Calculated properties

Nb8FeS9 (space group P1), middle pair by r2SCAN => density of states within about 0.4 eV of the Fermi level 0.536 states/eV per atom
ScAu2Si (space group Cmcm) by HISS => computed band gap 0.0 eV
SrPt$_{3}$Ga$_{2}$ (space group P6/mmm), neutral H at an interstitial site, 36-atom cell, from the pure elements by PBEsol => formation energy 0.1 eV
hexagonal La2O3 (space group P-3m1), Sc substituting for La, 1 in 18 by r2SCAN (remark: doubtful) => substitution energy 0.3 eV
CaY$_{2}$Au$_{3}$ (space group P4/mmm), Pt substituting for Au (14-fold site), 1 in 12 by optB88-vdW => density of states within about 0.4 eV of the Fermi level 0.615 states/eV per atom
NiAs-type TiS, Se substituting for S, 6.25% Se by r2SCAN => density of states within about 0.4 eV of the Fermi level 0.619 states/eV per atom
Co$_{2}$Pt$_{6}$Ni (010) (space group Fmmm), 11.2 Å film by PBEsol => net magnetic moment 0.8 μB per atom
SrPd$_{2}$GaSi (space group P4/nmm), neutral Si monovacancy, 40-atom cell, from the pure elements by HSE06 (remark: doubtful: it includes the strain energy of another functional's geometry) => formation energy 1.1 eV